Calculated properties

Crystal	System	Functional	Remark	Result
(101)-oriented alpha-cristobalite SiO$_{2}$ with a silanol number of 4.9 OH/nm2 (all single silanols)	reaction O-GeH3* + NH3 → O-GeH2(NH2)* + H2 (co-reactant's ligand exchange; following O-H* + Ge2H6 → O-GeH3* + GeH4; the grafted Ge is bonded to one O of the surface; GeH3 = germyl), 1.63 nm² supercell	rev-vdW-DF2//r2SCAN+rVV10	not checked against measurements	adsorption energy before reaction (negative if bound) -0.70 eV; reaction energy (from the separated reactants to the separated products) -0.38 eV; reaction energy (from the separated reactants to the adsorbed products, before desorption) -0.44 eV; desorption energy of the gaseous product 0.06 eV
Si(100)-(2×1), with one H on each dimer atom	etch step (*Si)2SiI2 + HI(g) → (*Si)SiI3 + *SiH (HI breaking the Si-Si back bond; once the site has reacted with 1 HI), 1.18 nm² cell	RPBE//r2SCAN+rVV10	not checked against measurements	adsorption energy before reaction (negative if bound) 0.03 eV; reaction energy (from the separated reactants to the product) -0.14 eV
H-covered Ge(111) with one adatom bound to each topmost Ge	etch step F2(g) → F (on a further Ge) + F (on a further Ge), with the surface's Ge-H parted, and Ge-H and H-F formed (the first reaction of F2 near the Ge-Ge back bond of (*Ge)GeF3; once the site has reacted with 2 HF), 1.25 nm² surface cell	r2SCAN+rVV10	not checked against measurements	adsorption energy before reaction (negative if bound) -0.10 eV; reaction energy (from the separated reactants to the product) -4.92 eV